near-interfacial V_O defect with one S atom added, a-SiO2 on a-InGaZnO4, distance from interface 1 into the amorphous InGaZnO4: 3.3 Å by HISS (remark: one site in one model; includes a wider rearrangement of the stack; not checked against measurements) => detachment energy of sulfur as a free atom, with the charge state staying at +1 1.91 eV, detachment energy of sulfur as a free atom, with the charge state staying at 0 3.56 eV, binding energy with respect to atomic S (positive = exothermic binding) at EF = EC of amorphous InGaZnO4 3.56 eV